Computed values

According to DFT (PBEsol), LaBiAl2O6 [P4/nbm, tetragonal] has a formation energy of -2.75 eV/atom.
According to MACE-MPA-0 (machine-learned potential), TiPd5 [F-43m] has a formation energy of -0.16 eV/atom.
According to MACE-MPA-0 (machine-learned potential), ordered ZnSe0.2Te0.8 [R3m, rhombohedral] has a formation energy of -0.53 eV/atom.
At the PET-OMAD-S (machine-learned potential) level, ordered CdS0.375Se0.625 [P2/m, monoclinic] shows a formation energy of -0.49 eV/atom.
At the MACE-MPA-0 (machine-learned potential) level, Al4Ge [R-3m] shows a formation energy of 0.30 eV/atom.
At the revPBE+D3(BJ) level, InLi3S2 [Cmme, orthorhombic] shows a formation energy of -0.78 eV/atom.
According to DFT-LDA, Ti2Ni2GaP [R3m, rhombohedral] has a formation energy of -0.80 eV/atom.
According to MS2, W2IrPt [Pmm2, orthorhombic] (remark: doubtful: it includes the strain energy of another functional's geometry) has a formation energy of -0.29 eV/atom.
At the r2SCAN meta-GGA level, CaSrSn2Se6 [Imm2] shows a formation energy of -1.00 eV/atom.
At the MACE-MPA-0 (machine-learned potential) level, LaHfCoAu [Amm2, orthorhombic] shows a formation energy of -0.29 eV/atom.
At the PET-OMat-S (machine-learned potential) level, LaSbN2Br2 [Pmm2, orthorhombic] (remark: doubtful: it includes the strain energy of another functional's geometry) shows a formation energy of -0.60 eV/atom.
According to WC, ZrNbN2 [P3m1] has a formation energy of -1.11 eV/atom.
At the PBE+D3 level, GaAl2P3 [Cmc21, orthorhombic] (Cmc21 chemical order, 33% hetero-pairs) (remark: doubtful: it includes the strain energy of another functional's geometry) shows a formation energy of -0.60 eV/atom.
At the r2SCAN meta-GGA level, TiSn2GeO8 [Cmm2, orthorhombic] shows a formation energy of -2.22 eV/atom.
According to DFT (PBEsol), WSeTe [P-6m2] (remark: doubtful: it includes the strain energy of another functional's geometry) has a formation energy of -0.22 eV/atom.
According to PET-OMat-S (machine-learned potential), PtCo2Al6 [Immm, orthorhombic] has a formation energy of -0.50 eV/atom.